Compound & Space group & Theory & Electrons per atom (filled shells, Ti 3d) & Band centre from the Fermi level (filled shells, Ti 3d) [eV] & Electrons per atom (filled shells, In 5s) & Band centre from the Fermi level (filled shells, In 5s) [eV] & Electrons per atom (filled shells, In 5p) & Band centre from the Fermi level (filled shells, In 5p) [eV] \\
\hline
Ti6InSb & Pm-3, no. 200 & DFT-r2SCAN & 2.9 & -1.35 & 1.2 & -6.46 & 2.9 & -2.35 \\